First-principles data

DFT (PBE) run on PbGe9 (space group Imm2), -3% uniaxial strain along [100] finished: maximum distance from Pb to its first-shell neighbors = 2.735 angstrom, ⟨ε_⊥⟩ = 0.713 %
DFT (r2SCAN) run on PbPd2O3 (space group Cmmm), at 12 GPa finished: maximum distance from Pb to its first-shell neighbors = 2.576 angstrom, relative volume variation = -12.18 %
DFT (PBE) run on SnGe6Pb (space group Pm, No. 6), biaxial ε_∥ = +2%, (100) plane finished: maximum distance from Pb to its first-shell neighbors = 2.791 angstrom, out-of-plane strain normal to (100) = -0.902 %
DFT (PBEsol) run on Pb2LaNbO6 (space group Pmm2), -2% uniaxial strain along [001] finished: maximum distance from Pb to its first-shell neighbors = 2.782 angstrom, ⟨ε_⊥⟩ = 0.452 %